Task: estimate the GGA-PBEsol result for Va_V× in SrBiVO₅ (P-1) (32-atom cell, from the pure elements) (remark: doubtful: two programs disagree under PBEsol).
Answer: defect formation energy 11.2 eV

Q: What does r²SCAN give for Vac_Sr× in Sr₂Pd₄AuGa₃ (P-4m2) (30-atom cell, from the pure elements)?
A: The defect formation energy is 3.4 eV.

Q: What does DFT-LDA give for a neutral Sn vacancy (next to 1 Se and 5 Te) in Pb3Sn3SeTe5 (P2/m) (24-atom cell, from the pure elements)?
A: The defect formation energy is 0.9 eV.

Task: estimate the optB88-vdW result for Vac_N× (next to 2 N, 3 Ti and 3 Zr) in HfZr₂TiN₄ (P3m1) (32-atom cell, from the pure elements) (remark: doubtful: it includes the strain energy of another functional's geometry).
Answer: defect formation energy 3.5 eV